- gaseous InMe(nBu), name: butyl(methyl)indium: binary-encounter-Bethe (BEB) theory on Hartree-Fock orbitals with an ωB97M-V threshold (remark: not checked against measurements) maximum total ionisation cross section by electron impact 18.3 Å², energy of the electron-impact ionisation cross-section maximum 72 eV
- hydroxylated α-Al₂O₃(0001) with a bridging OH density of 15.3 nm⁻², band of the bend of OH bonded to two Al (the 3rd highest in wavenumber of 4 such; 2 modes per cell) at the reacting site before the step O-H* + SiMe3Cl → O-SiMe3* + HCl, 1.4 nm² cell: DFT (PBEsol) (remark: such values missed their lab check in r2SCAN+rVV10; less sure, as it couples to atoms that were held) intensity-weighted mean harmonic frequency 779 cm^-1
- unsupported (100) nanosheet comprising 6 cationic layers of orthorhombic Pca21-ZrO₂, polar axis c, with 2 H2O taken up on each face per 26 Å² cell: r²SCAN on r²SCAN+rVV10 geometries (remark: the same calculation in r2SCAN+rVV10 missed its lab check) surface energy (mean of both faces, relative to the crystal and free H2O at 0 K) -0.13 J m-2, binding energy per adsorbed H₂O relative to the pristine film (negative for favorable binding) -1.315 eV
- unsupported (011) nanosheet comprising 8 cationic layers of orthorhombic Pca21-HfO₂, polar axis c, with 1 H2O taken up on each face per 37 Å² cell: LDA on r²SCAN+rVV10 geometries (remark: not checked against measurements) parent-crystal ΔE vs. bulk monoclinic (P21/c) 48.6 meV per cation
- amorphous InGaZnO₄ with a low mass density of 4.75 g cm⁻³, In atom (bonded to 5 O at 2.04 to 2.36 Å), defect-free, quenched sample 1: LAK on r²SCAN geometries (remark: such values missed their lab check, which had only other elements; a learned potential made the glass) ¹¹⁵In nuclear quadrupole coupling constant (C_Q) 255 MHz
- SiH3(NMe2) adsorbed on Ge(100)-(2×1), with one Cl on each dimer atom, coverage 0.78 per nm², intact: r²SCAN+rVV10 (remark: at best metastable, as a reacted form is lower in r2SCAN+rVV10) surface deformation energy 0.00 eV, adsorbate contribution to the deformation energy 0.00 eV, interaction energy of the deformed adsorbate and surface -0.33 eV, Ec^nl contribution to E_ads -0.21 eV
- atomic F adsorbed on α-quartz SiO2(10-10) with 7.6 vicinal silanols per nm², coverage 0.76 per nm²: r²SCAN+rVV10 shortest F_ads–Si_surf bond distance 1.64 Å
- dissociation of adsorbed BBB into adsorbed B2 and adsorbed B on the Ru/Si-terminated (110) surface of CsCl-type RuSi: RPBE//rev-vdW-DF2 (remark: not checked against measurements; the surface itself rearranges) reaction energy with each species adsorbed separately 0.67 eV
- Zr on Hf's site in free-standing monolayer 1T-HfS2: dielectric-dependent range-separated hybrid r²SCAN favored charge state with the Fermi energy at the gap centre 0.00 e, sole stable charge state 0.00 e
- F atom elimination from PFCl₂ upon gas-phase electron capture to leave the PCl₂⁻ anion: PBE0-D3(BJ)//ωB97X-D3(BJ) (remark: not checked against measurements) reaction threshold energy from thermochemistry at 0 K 3.35 eV
- gaseous AlMe2(NiPr2), name: (diisopropylamido)dimethylaluminium: PBE0-D3(BJ)//ωB97X-D3(BJ) vertical IE 7.64 eV
- P replacing Si at a (110) twin boundary in NiSi (MnP-type), 1.47 solute atoms per nm²: PBEsol + Landauer transport (remark: the same calculation in r2SCAN missed its lab check on pure metals' clean boundaries; may not be converged) increase in resistance-area product over the clean boundary -0.010 fΩ m², specific resistance 1.14 fΩ m², average reflection probability R 41.3 %, area-normalized Landauer conductance 0.3624 ×10¹⁵ S/m²